crystal & space group & system & theory & result \\
\hline
Ga3BP2Sb2 & Cm & +4.5% shear strain between [100] and [010] & PBEsol & electronic density of states near the Fermi level (within about 0.2 eV) 0.075 states/eV per atom; energy relative to the unstrained structure 5.772 meV atom⁻¹; τ_shear 1.936 GPa \\
Ga2GdLaNi4 & P-6m2, #187 & under 12 GPa pressure & TM & electronic density of states near the Fermi level (within about 0.2 eV) 0.541 states/eV per atom; spin polarization near the Fermi level 1.30 %; largest atomic spin magnetic moment 6.789 Bohr magnetons \\